First-principles data

1. Mn3CuPo4 (No. 111): r2SCAN meta-GGA G-modulus 8 GPa, elastic modulus (E) 19 GPa